Formula	Symmetry	Method	Result
La2Pd3Si5	Ibam	r2SCAN	mean Bader atomic volume of lanthanum 20.6 Å^3; mean Bader atomic volume of palladium 19.7 Å^3; mean Bader atomic volume of silicon 16.2 Å^3
Ca2Pt4CuGa3	P-4m2	r2SCAN	mean Bader atomic volume of calcium 13.3 Å^3; mean Bader atomic volume of platinum 24.6 Å^3; mean Bader atomic volume of copper 13.8 Å^3; mean Bader atomic volume of gallium 14.4 Å^3
HfIr2	I41/amd	r2SCAN	mean Bader atomic volume of hafnium 11.6 Å^3; mean Bader atomic volume of iridium 18.1 Å^3
Pd8Cu2Sb	C2/m	r2SCAN	mean Bader atomic volume of palladium 15.5 Å^3; mean Bader atomic volume of copper 11.4 Å^3; mean Bader atomic volume of antimony 16.2 Å^3
BaLaNi2Sb2	P-3m1	r2SCAN+rVV10	mean Bader atomic volume of barium 28.0 Å^3; mean Bader atomic volume of lanthanum 22.4 Å^3; mean Bader atomic volume of nickel 19.3 Å^3; mean Bader atomic volume of antimony 32.2 Å^3
Ba2Pt5Au5	Pmmm	r2SCAN	mean Bader atomic volume of barium 23.4 Å^3; mean Bader atomic volume of platinum 20.6 Å^3; mean Bader atomic volume of gold 19.5 Å^3
Y6As2P3S	C2/m	r2SCAN	mean Bader atomic volume of yttrium 15.2 Å^3; mean Bader atomic volume of arsenic 32.7 Å^3; mean Bader atomic volume of phosphorus 31.0 Å^3; mean Bader atomic volume of sulfur 29.0 Å^3
La2Zn2I	R-3m	r2SCAN+rVV10	mean Bader atomic volume of lanthanum 26.1 Å^3; mean Bader atomic volume of zinc 22.9 Å^3; mean Bader atomic volume of iodine 43.2 Å^3